{"compound": "appearance of Cl⁺ from gaseous Te(SiH3)Cl under electron impact (co-products: Te(SiH3) + 2 e⁻)", "method": "B2GP-PLYP-D3(BJ)//ωB97X-D3(BJ)", "remark": "not checked against measurements", "thermochemical reaction threshold ΔE(0 K) [eV]": 15.34}
{"compound": "reaction TiCl(NH2)3(g) + e⁻ → Ti(NH2)3⁺(g) + Cl⁻(g) + e⁻", "method": "r²SCAN-D4//ωB97X-D3(BJ)", "remark": "not checked against measurements", "thermochemical reaction threshold ΔE(0 K) [eV]": 7.34}
{"compound": "the gas-phase dissociative ionization e⁻ + IrCl2Br → IrCl2⁺ + Br + 2 e⁻", "method": "CCSD(T)//ωB97X-D3(BJ)", "remark": "not checked against measurements", "thermochemical reaction threshold ΔE(0 K) [eV]": 11.94}
{"compound": "appearance of H⁺ from gaseous GeH3(SiH3) under electron impact (co-products: GeH2(SiH3) + 2 e⁻)", "method": "B2GP-PLYP-D3(BJ)//ωB97X-D3(BJ)", "remark": "not checked against measurements", "thermochemical reaction threshold ΔE(0 K) [eV]": 16.98}
{"compound": "gas-phase dissociative ionization e⁻ + Ga(iPr) → Ga + iPr⁺ + 2 e⁻", "method": "PBE0-D3(BJ)//ωB97X-D3(BJ)", "remark": "not checked against measurements", "thermochemical reaction threshold ΔE(0 K) [eV]": 9.51}
{"compound": "gas-phase dissociative electron attachment e⁻ + Rh(CO)(CNMe) → Rh(CNMe)⁻ + CO", "system": "CNMe: methyl isocyanide", "method": "ωB97M-V//ωB97X-D3(BJ)", "remark": "not checked against measurements; unsure, as CCSD(T) disagrees", "thermochemical reaction threshold ΔE(0 K) [eV]": 1.31}
{"compound": "loss of O⁻ from MoO2H2 on gas-phase electron attachment to leave neutral Mo(O)H2", "method": "r²SCAN-D4//ωB97X-D3(BJ)", "remark": "not checked against measurements", "thermochemical reaction threshold ΔE(0 K) [eV]": 5.27}
{"compound": "the gas-phase ion-pair formation e⁻ + isoprene → CH3C(CH2)CCH2⁺ + H⁻ + e⁻", "system": "parent molecule: 2-methyl-1,3-butadiene", "method": "B2GP-PLYP-D3(BJ)//ωB97X-D3(BJ)", "remark": "not checked against measurements", "thermochemical reaction threshold ΔE(0 K) [eV]": 10.92}